Computed values

At the RPBE//rev-vdW-DF2 level, CFCOH* → CFCO* + H* on Ru(0001) shows an activation barrier relative to the adsorbed reactant of 1.26 eV and a transition-state energy referenced to the vapour-phase reactant of -2.30 eV.